crystal  space group  functional  n(Ni 3d) per atom summed over filled states  occupied Ni 3d band centre relative to E_F [eV]  n(Ga 4s) per atom summed over filled states  occupied Ga 4s band centre relative to E_F [eV]  n(Ga 4p) per atom summed over filled states  occupied Ga 4p band centre relative to E_F [eV]
Ni2GaAs  P21/c  r²SCAN  8.8  -2.39  1.3  -6.78  2.2  -3.99